zb-Al<sub>0.67</sub>Sc<sub>0.33</sub>N supercell whose cation sublattice is 4.17% zinc and whose anion sublattice is 4.17% oxygen, stress-free, one quasi-random Al30Sc16Zn2N46O2 cell by GGA-PBEsol (remark: not checked against measurements) -> lattice parameter a 4.538 Å
Zn-Ti codoped zincblende Al<sub>0.67</sub>Sc<sub>0.33</sub>N with 8.33% and 8.33% of the cations replaced, respectively, stress-free, one quasi-random Al24Sc16Ti4Zn4N48 cell by r2SCAN+rVV10 (remark: not checked against measurements) -> lattice parameter a 4.566 Å
Zn-Sn codoped zincblende AlN with 4.17% and 4.17% of the cations replaced, respectively, stress-free, one quasi-random Al44Zn2Sn2N48 cell by r²SCAN (remark: not checked against measurements) -> lattice parameter a 4.403 Å
(Mg, Hf) co-doped layered hexagonal Al<sub>0.75</sub>Sc<sub>0.25</sub>N with 8.33% Mg and 8.33% Hf on the cation sites, layers held flat, stress-free, one quasi-random Al28Sc12Hf4Mg4N48 cell by r²SCAN (remark: not checked against measurements) -> lattice parameter a 3.460 Å, c 4.329 Å
rock-salt AlN co-doped with 25 at.% Ca and 25 at.% Ge (cation basis), stress-free, one quasi-random Al24Ca12Ge12N48 cell by GGA-PBEsol (remark: not checked against measurements) -> lattice parameter a 4.360 Å
BaZrO<sub>3</sub> in the perovskite structure with 1 Zn and 2 La substituting for Zr and Ba, respectively, per 8 f.u., lowest arrangement found, stress-free, space group P1, pseudocubic axes a ≤ b ≤ c by r2SCAN+rVV10 (remark: not checked against measurements) -> lattice parameter a 4.145 Å, lattice constant b 4.156 Å, lattice constant c 4.162 Å, V per formula unit 71.70 Å^3, average bond angle at anions shared by neighboring octahedra 163.4 deg, largest cell-angle deviation Δθ<sub>max</sub> from 90° 0.1 deg
layered hexagonal (held flat) GaN with Ca on 16.7% of the cation sites and Hf on 16.7% of the cation sites, clamped to the wurtzite phase's (0001) plane at +2% biaxial strain, one quasi-random Ga32Ca8Hf8N48 cell by LDA (remark: not checked against measurements) -> lattice parameter a 3.384 Å, c 4.756 Å
polar orthorhombic (Pca21) ZrO<sub>2</sub> with Sr on 6.25% of the cation sites and Nb on 12.5% of the cation sites, stress-free, one quasi-random Zr26Nb4Sr2O64 cell by HSE (remark: not checked against measurements) -> lattice parameter a 5.295 Å, b 5.068 Å, c 5.120 Å
SrZrO<sub>3</sub> (perovskite, 8 f.u. cell, 4 Hf in place of Zr), one quasi-random cell, stress-free, space group P-1, pseudocubic axes a ≤ b ≤ c by GGA-PBEsol (remark: not checked against measurements) -> lattice parameter a 4.074 Å, lattice constant b 4.084 Å, lattice constant c 4.084 Å, V per formula unit 67.93 Å^3, average bond angle at anions shared by neighboring octahedra 155.7 deg, largest cell-angle deviation Δθ<sub>max</sub> from 90° 0.5 deg
layered hexagonal (held flat) Al0.75Sc0.25N with C on 4.17% of the anion sites and O on 4.17% of the anion sites, stress-free, one quasi-random Al36Sc12C2N44O2 cell by LDA (remark: not checked against measurements) -> lattice parameter a 3.367 Å, c 4.245 Å
Ruddlesden-Popper Sr5Ti4O13 with 4 Ca for Sr in 2 formula units, lowest arrangement found, stress-free, space group C2221, the ideal Ruddlesden-Popper cell's axes a ≤ b by r2SCAN+rVV10 (remark: not checked against measurements) -> lattice parameter a 3.889 Å, lattice constant b 3.889 Å, lattice constant c 34.845 Å, V per formula unit 263.54 Å^3, average bond angle at anions shared by neighboring octahedra 171.6 deg, largest cell-angle deviation Δθ<sub>max</sub> from 90° 0.2 deg
layered hexagonal AlN (layers constrained to be planar) doped with 18.8% Be on the cation sublattice and charge-compensated by 6.25% vacancies on the N sublattice, stress-free, one quasi-random Al39Be9N45 cell by r²SCAN (remark: not checked against measurements) -> lattice parameter a 3.270 Å, c 4.083 Å